DFT results

[r²SCAN-D4/SMD//B3LYP-D4] aqueous cleavage of the Ge-Ge bond of Ge(OGeH3)2(GeH3)-GeH3 (a cluster model of germanium under its native oxide) by OH⁻, 3 further explicit waters, etchant at 1 mol/L, associative path (remark: this method missed its lab check; ωB97M-V's barriers for Ge and SiGe are far above those from measured etch rates): Gibbs free energy barrier at 25 °C (largest rise from the reactants or any preceding minimum) = 57.4 kJ/mol, base-10 logarithm of the per-bond Eyring rate in s⁻¹ at 25 °C and an etchant concentration of 1 mol L⁻¹ = 2.7
[rev-vdW-DF2] α-cristobalite SiO2(101) slab bearing 4.9 NH2 per square nanometer of surface, band of the antisymmetric N-H stretch of weakly hydrogen-bonded NH2 bonded to Si (2 modes per cell) at the reacting site after the step N-H* + HfCl4 → N-HfCl3* + HCl, 1.6 nm² cell (remark: one of several forms of this termination; the product may have lower forms): average bond length for the stretching mode = 1.022 Å